{"compound": "α-Cl3Ti", "space_group": "R-3", "system": "2D form, number of layers: 1", "method": "r²SCAN+D3(BJ)", "remark": "doubtful: the cells may be in different spin or electronic states, so their differences needn't come from the stated change", "largest atomic spin magnetic moment [μB]": 0.880}